{"formula": "FeNiF₄", "sg": "Cmmm", "xc": "LAK", "total magnetic moment per atom [μ_B/atom]": 1.00}